Calculated properties

Formula; Space group; Theory; Theoretical minimum direct band gap with spin-orbit coupling [eV]
C6H5IN2O2; P-1; r2SCAN+rVV10; 1.60
Rb2Ag2ZrTeS3; P1; r2SCAN+rVV10; 2.46
AuGeP; C2; DFT-r2SCAN; 0.89
CePtBr6; C2/m; r2SCAN+rVV10; 0.37
UC10O2N2H10Cl4; P-1; r2SCAN+rVV10; 2.36
K2CuAuI6; I4/mmm; r2SCAN+rVV10; 0.52
Rh3InSnS2; R-3m; DFT-r2SCAN; 0.24
Na3TiIr3S8; R-3m; DFT-r2SCAN; 0.40